Q: What does PBEsol give for Ni<sub>5</sub>Co (Cmmm, orthorhombic)?
A: The incompressibility is 232 GPa.

Q: What does PBEsol give for Pb substituting for Nb (site 2 of 2) in Ta2Nb3VN6 (P-6m2) (1 in 12)?
A: The near-Fermi-level density of states (DOS, window half-width ≈ 0.4 eV) is 0.300 states/eV per atom.

Task: estimate the HSE06 result for the (101) surface of Ti5WRu4 (P4/mmm) (9.0 Å film).
Answer: electron work function 3.5 eV

Task: estimate the PBEsol result for AgBaF<sub>6</sub> (C2/m, monoclinic).
Answer: near-Fermi-level density of states (DOS, window half-width ≈ 0.2 eV) 0.441 states/eV per atom, polycrystalline shear modulus in the Voigt-Reuss-Hill approximation 16.94 GPa, aggregate Young's modulus Y (VRH) 45.41 GPa, Hill-averaged Poisson ratio 0.340, aggregate compressional wave velocity V<sub>P</sub> 3.720 km/s and v<sub>t</sub> (polycrystal) 1.830 km/s